the reaction Al(CH3)Cl2* → Al(CH3)Cl* + Cl* on Al/Rh-terminated RhAl(110) / rev-vdW-DF2 (remark: this method missed its lab check; no saddle was found on the path) / top of the proposed energy profile, referenced to the adsorbed reactant 0.01 eV / E$_{a}$,app along the proposed path (gas-phase reactant as reference) -1.81 eV
amorphous SiO2 with 4.1 OH per nm², reaction O-H* + Ru(EtCp)2 → O-Ru(EtCp)* + EtCpH (Ru(EtCp)2 = bis(ethylcyclopentadienyl)ruthenium) at a full inhibitor layer of (3-aminopropyl)triethoxysilane (bound by APTES + H* → SiC7H18NO2* + C2H6O; 1.4 per nm²), less one molecule per cell,, 1.45 nm² cell, gas at 10 Pa / transition-state theory on r2SCAN+rVV10 (remark: not checked against measurements; one patch of a glass that a learned potential made; the slab has a lower form; with estimated vibrations) / Arrhenius activation energy of the reaction from the adsorbed state at 250 °C 2.42 eV / lg(A/s⁻¹) for the forward reaction of the adsorbed reactant, T = 250 °C 11.1 / decadic logarithm of the rate coefficient in s⁻¹ for reaction out of the adsorbed state at 250 °C -12.2 / log10 k$_{r}$ (reverse reaction, k$_{r}$ in s⁻¹) at 250 °C 4.0 / E$_{a}$,des of the gaseous product at 250 °C (Arrhenius) 1.53 eV / log₁₀ of the Arrhenius prefactor for desorption of the gaseous reaction product, in s⁻¹, at 250 °C 17.7
zirconium (Zr) (space group P6$_{3}$/mmc, #194), Ru at a substitutional site ($\mathrm{Ru_{Zr}}$) / r2SCAN / local magnetic moment on Ru 0.0 Bohr magnetons / Ω$_{rel}$ -10.8 Å3 / shortest ruthenium-zirconium distance 2.65 angstrom
amorphous indium gallium zinc oxide with an atomic ratio of In:Ga:Zn = 1:1:4, Zn atom (bonded to 4 O; 3.97 Å from the defect) at an O vacancy holding two H (charge 0; as two H on metals; the missing O was bonded to 4 Zn; nearest metals Zn at 1.9 Å, Zn at 2.0 Å, Zn at 2.1 Å, Zn at 2.1 Å and Zn at 3.7 Å) / LAK on r2SCAN geometries (remark: such values missed their lab check; a learned potential made the glass; includes a lasting rearrangement of the glass) / ⁶⁷Zn quadrupolar coupling constant C_Q 25.5 MHz